At the r2SCAN+rVV10 level, trigonal LaThC [No. 164] shows a mean atomic volume of 24.9 Å³ per atom.

According to r2SCAN+U+rVV10, orthorhombic TiTaF₇ [No. 58] has a mean atomic volume of 13.0 Å³ per atom.

At the r2SCAN+rVV10 level, Ag2TeO2 [R-3m] shows a mean atomic volume of 19.1 Å³ per atom.

According to DFT (r2SCAN), GaO [Pnnm] has a mean atomic volume of 14.8 Å³ per atom.

According to r2SCAN+U, orthorhombic Cu₂CoScO₅ [No. 33] has a mean atomic volume of 10.8 Å³ per atom.

At the DFT (r2SCAN) level, TiMo3Mn6Ge2 [P3m1] shows a mean atomic volume of 13.6 Å³ per atom.

According to r2SCAN+U, monoclinic AgMnSbO₄F₂ [No. 14] has a mean atomic volume of 11.6 Å³ per atom.

According to DFT (r2SCAN), SrFe6Sb [C2/m] has a mean atomic volume of 18.4 Å³ per atom.